monoclinic ScCu2InO4 (space group C2/m, #12); GGA-PBEsol (remark: without LO-TO splitting); highest optical phonon frequency at Γ: 676 cm⁻¹